r2SCAN molecular dynamics gives one impact of a neutral 25 eV He atom on W(100) without adsorbates (normal incidence, impact parameters 1.87 and 1.94 Å to two top-layer W atoms, slab at 0 K, depth measured from the topmost host atom, positive inward) (remark: one trajectory, not a mean) an E_kin,slab(t = 0.4 fs) of 0.00 eV, an E_kin,slab(t = 2.3 fs) of 0.00 eV, an E_kin,slab(t = 4.1 fs) of 0.00 eV, an E_kin,slab(t = 6.1 fs) of 0.00 eV, an E_kin,slab(t = 8 fs) of 0.00 eV and an E_kin,slab(t = 10.2 fs) of 0.03 eV.